Simulation summary

Q: What does r2SCAN+rVV10 give for the (0001) surface of MoSe2 in P63/mmc (2H polytype, 26.2 Å slab, relaxed in the 1×1 cell, cut between atomic planes 3.24 Å apart, with Se outermost on both sides) (remark: may be a surface state)?
A: The ionization potential (IP) of the highest occupied state is 5.24 eV.